Calculated properties

We ran HSE06 on Ag2Al2Te3S in #5 and found that its calculated smallest direct gap is 2.16 eV and its calculated E_g^SOC is 2.03 eV.